Simulation summary

optB86b-vdW run on Kr (space group P63/mmc) finished: energy relative to the face-centred cubic (fcc) structure = -0.05 meV atom⁻¹
LDA (VWN) run on Xe (space group P63/mmc) (remark: doubtful: it includes the strain energy of another functional's geometry) finished: energy relative to the face-centred cubic (fcc) structure = -1.35 meV atom⁻¹
TPSS run on body-centered cubic Rh (remark: doubtful: it includes the strain energy of another functional's geometry) finished: energy relative to the face-centred cubic (fcc) structure = 340.6 meV atom⁻¹
BEEF-vdW run on Rn (space group Im-3m) finished: energy relative to the face-centred cubic (fcc) structure = 6.74 meV atom⁻¹
GFN1-xTB (tight binding) run on body-centered cubic Ru finished: energy relative to the face-centred cubic (fcc) structure = 540.6 meV atom⁻¹